Calculated properties

Within r²SCAN + defect scattering theory, the point defect Pd_i in PdSi in Pnma, no. 62 (remark: not checked against measurements) is found to have a residual resistivity in the dilute limit (averaged over directions) of 8.16 μΩ cm per at.%, a residual resistivity in the dilute limit (along a) of 7.43 μΩ cm per at.%, a residual resistivity in the dilute limit (along b) of 8.87 μΩ cm per at.% and a residual resistivity in the dilute limit (along c) of 8.18 μΩ cm per at.%.
Within r²SCAN+rVV10 on rescaled rev-vdW-DF2 geometries, Ga in place of one Si atom 6.1 Å below the Si-terminated CoSi2(111) surface (remark: the same calculation in rev-vdW-DF2 missed its lab check on pure metals; the thin clean slab is slightly more stable with its upper planes slid) is found to have a substitution energy (Ga taken from gaseous GaH3 minus 3/2 H2, Si returned to solid Si) of -0.83 eV.
the aqueous reaction HCl + GaCl2(AsH2)(H2O) → AsH3 + GaCl3(H2O) (undissociated molecules at 1 mol/L in pure water, no explicit solvent) was studied in PBE0-D3(BJ)/SMD//B3LYP-D4 (remark: checked against only a few measurements), where its Gibbs energy of reaction at 25 °C equals -48.7 kJ/mol.
Within scalar-relativistic ωB97M-V, an isolated Be⁰–I⁰ atom pair (lowest electronic state found, relative to the separate atoms) (remark: not checked against measurements) is found to have an interaction energy (0.125 Å apart) of 9672.5 eV, an interaction energy (0.15 Å apart) of 7066.0 eV, an interaction energy (0.2 Å apart) of 4171.9 eV, an interaction energy (0.25 Å apart) of 2631.4 eV, an interaction energy (0.35 Å apart) of 1206.5 eV and an interaction energy (0.4 Å apart) of 872.6 eV.
The point defect H_i in ferroelectric orthorhombic HfO2 (charge 0, spin 1/2, about C1 symmetry, nucleus: O with 4 Hf at 2.11 to 2.27 Å, 2.62 Å from the atom with the most spin) was studied in DD-PBE0 on HSE06 geometries (remark: this charge is never the stable one; the electron may be partly the host's own), where its isotropic ¹⁷O hyperfine coupling a equals -22.5 MHz, its axial ¹⁷O hyperfine coupling b (A∥ = a + 2b) equals -8.54 MHz and its net spin on the atom (in its Voronoi cell) equals 0.072 electrons.
Within HSE06, the Zn_Si–Fe_i complex in diamond cubic Si in Fd-3m, no. 227 (charge 0, spin 2, about Cs symmetry, nucleus: Si with 3 Si at 2.34 to 2.35 Å, 1 Zn at 2.43 Å and 1 Fe at 2.74 Å, 2.74 Å from the atom with the most spin) is found to have a net spin on the atom (in its Voronoi cell) of 0.039 electrons, a net s spin on the atom (in its PAW sphere) of 0.006 electrons, a net p spin on the atom (in its PAW sphere) of 0.013 electrons and a net d spin on the atom (in its PAW sphere) of 0.001 electrons.
Within r2SCAN, an In atom (bonded to 6 O; 3.72 Å from the defect) at interstitial H (charge -1; as H on metal; nearest metals In at 1.8 Å, In at 2.1 Å, In at 2.9 Å, In at 2.9 Å and In at 3.2 Å) in amorphous phase of In-Ga-Zn-O with 10:1:1 cation stoichiometry (remark: not checked against measurements; a learned potential made the glass; usually not the lowest form at this charge; without the cell's charged background, about 0.2 eV higher per unit of positive charge; with the core hole its sign may differ) is found to have an initial-state In 1s binding-energy shift (relative to its element's mean in the defect-free film) of -0.20 eV and an initial-state In 1s binding-energy shift (relative to the same atom without the defect) of 0.06 eV.
Within LAK, LuCoC2 in Amm2, no. 38 (r2SCAN structure, axes a < b < c) is found to have a product ρλ of resistivity and mean free path (constant mean free path, along a) of 13.1 ×10⁻¹⁶ Ω m², a product ρλ of resistivity and mean free path (constant mean free path, along b) of 34.9 ×10⁻¹⁶ Ω m², a product ρλ of resistivity and mean free path (constant mean free path, along c) of 29.8 ×10⁻¹⁶ Ω m² and a product ρλ of resistivity and mean free path (constant mean free path, from the conductivity's mean over directions) of 21.7 ×10⁻¹⁶ Ω m².
Within rev-vdW-DF2, SiH3Br adsorbed on Si-terminated ZrSi2(021) (axes c < a < b) is found to have a zero-point energy change on adsorption of 0.02 eV, a net Bader charge on the adsorbate of -0.14 e, a work function change on adsorption (one adsorbate per 0.92 nm²) of 0.24 eV and a highest harmonic wavenumber of the adsorbate of 2205 cm-1.
Within optB88-vdW//rev-vdW-DF2, splitting of CH2CH* into CH2* + CH* on the mixed cobalt/silicon-terminated CoSi(100) surface (remark: the same calculation in rev-vdW-DF2 missed its lab check) is found to have an activation barrier from the adsorbed reactant of 1.63 eV.
Within PBE0-D3(BJ)/SMD//B3LYP-D4 with no outer waters, Bi(HO2)2(H2O)4+ + HO2- = Bi(HO2)2(H2O2)(OH) + 3 H2O (in aqueous solution) (ligand, in any protonation state: peroxide) (remark: the same calculation in ωB97M-V/SMD missed its lab check; the method's mean absolute error on like measurements is 8.8 log units) is found to have a log10 of the binding constant at 25 °C of 18.7.
the reaction Sc(C2H5)Cl2* + H* → ScCl2* + C2H6* on Al/Sc-terminated Al3Sc(111) was studied in harmonic transition-state theory on optB88-vdW//rev-vdW-DF2 (remark: the same calculation in rev-vdW-DF2 missed its lab check on barriers), where its log10 of the forward rate constant in s⁻¹ (200 °C, per site at unit coverages) equals -0.2, its log10 of the forward rate constant in s⁻¹ (300 °C, per site at unit coverages) equals 2.2, its log10 of the forward rate constant in s⁻¹ (400 °C, per site at unit coverages) equals 4.0 and its log10 of the backward rate constant in s⁻¹ (300 °C, per site at unit coverages) equals 2.4.
Within r²SCAN+rVV10, F_Te in free-standing monolayer 2H-WTe2 (remark: such values missed their lab check) is found to have a transition level above valence band (-1/-2) of 1.75 eV, a transition level below conduction band (-1/-2) of -0.58 eV and a transition level relative to the vacuum level (-1/-2) of -3.13 eV.
A surface Si atom (bonded to 4 Ni and Si, and to O of the adsorbate; 0.2 Å above the adsorbate-free surface's top heavy atom) beside intact adsorbed OH on clean (010) face of orthorhombic NiSi (Pnma, shortest axis b) (coverage 0.89 per nm²) was studied in RPBE ΔSCF on r²SCAN+rVV10 geometries (remark: its lab check passed, but had no case like this; the thin slab distorts; the surface is metastable, as it has a lower form), where its core-level Si 2p3/2 binding energy (from the Fermi level, calibrated to one measured line) equals 99.87 eV and its core-level Si 2p3/2 binding-energy shift (relative to the substrate's own line) equals 0.20 eV.
Experimentally, Ga2O3 (β, C2/m) has a defect level above the valence band of 0.79 eV (film, for Zn, deep acceptor, Zn on Ga site, Mg-Zn co-doped, optical absorption). Within HSE06, Zn on Ga's site in β-Ga2O3 in C2/m (in its lowest form at each charge) (remark: its two charges lie on unlike sites or axes; not checked against measurements) is found to have a transition level above valence band (0/-1) of 0.98 eV, a pressure coefficient of the transition level's height above the valence band (0/-1) of 3 meV/GPa and a pressure coefficient of the transition level's depth below the conduction band (0/-1) of 43 meV/GPa.
The reaction Al* + 3 F* + Hhfac(g) → Al vacancy + AlF2(hfac)(g) + HF(g) at a top Al atom (originally bonded to 3 F and 3 O) on fluorinated α-Al2O3(0001), with 10.2 F per nm² (in a rebuilt form of the surface, 1.37 nm² cell) was studied in rev-vdW-DF2//r²SCAN+rVV10 (remark: r2SCAN+rVV10 missed its lab check on which materials etch; the starting site has a lower form; the surface has many rebuilt forms, and lower ones may exist), where its overall reaction energy per atom removed equals 3.22 eV.
an isolated pair of neutral Ba and Pt atoms (lowest electronic state found, classical scattering by the repulsive part of the potential, by centre-of-mass energy) was studied in scalar-relativistic LDA (remark: not checked against measurements), where its momentum-transfer cross section (at 100 eV) equals 5.54 Å², its momentum-transfer cross section (at 300 eV) equals 3.79 Å², its momentum-transfer cross section (at 1000 eV) equals 2.26 Å² and its momentum-transfer cross section (at 3000 eV) equals 1.28 Å².
the oxidation of the Si–Ge linkage in the SiGe model compound SiH2(GeH3)–GeH3 with AcOOH in H2O (3 further explicit waters, etchant at 1 mol/L, one-step oxidation) was studied in LC-ωPBE-D3(BJ)/SMD//B3LYP-D4 (remark: this method missed its lab check; ωB97M-V's barriers for Ge and SiGe are far above those from measured etch rates), where its Gibbs energy barrier at 25 °C (largest rise from the reactants or any minimum reached first) equals 136.7 kJ/mol and its log10 of the Eyring rate per bond in s⁻¹ (25 °C, 1 mol/L of etchant) equals -11.2.
A Zn atom (bonded to 5 O at 2.04 to 2.17 Å) in amorphous In-Zn oxide (In:Zn = 1:3) (defect-free, quenched sample 3) was studied in r²SCAN with semicore states (remark: such values missed their lab check; a learned potential made the glass), where its quadrupole coupling C_Q of ⁶⁷Zn equals 17.4 MHz.
Within PBEsol ΔSCF on r²SCAN+rVV10 geometries, the clean wz-ZnO(10-10) surface (remark: its calibration, in a metal, may not carry over) is found to have a core-level Zn 2p3/2 binding energy (interior line, about 5 Å deep, from the vacuum level, calibrated to one measured line) of 1026.03 eV.
the aqueous cleavage of the Si-O bond of Si(OH)2-O in the ring Si(OH)2O(Si(OH)2O)2 (a cluster model of strained SiO2) by water (3 further explicit waters, in pure water, associative path) was studied in r²SCAN-D4/SMD//B3LYP-D4 (remark: this method missed its lab check; in ωB97M-V/SMD it lies below a neighboring minimum, so is no barrier from that side), where its Gibbs energy of the first transition state relative to the separated reactants (Si-O forms and 2 H transfers, 25 °C) equals 55.6 kJ/mol.
The H_i–H_i complex in monoclinic ZrO2 (charge -1, spin 1/2, about C1 symmetry, nucleus: Zr with 7 O at 2.08 to 2.26 Å, 3.24 Å from the atom with the most spin) was studied in r²SCAN on HSE06 geometries (remark: this charge is never the stable one), where its net spin on the atom (in its Voronoi cell) equals 0.132 electrons.
Within optB88-vdW//rev-vdW-DF2, SiBr2I2(ads) → SiBr2I(ads) + I(ads) on Si-terminated NbSi2(10-12) (remark: the same calculation in rev-vdW-DF2 missed its lab check) is found to have an activation barrier from the adsorbed reactant of 0.01 eV and an energy of the transition state relative to the gas-phase reactant of -0.83 eV.
Within ωB97M-V//ωB97X-D3(BJ), the gas-phase ion-pair formation e⁻ + SeCl(SMe) → Se(SMe)⁺ + Cl⁻ + e⁻ (remark: not checked against measurements) is found to have a thermochemical threshold energy at 0 K of 7.29 eV.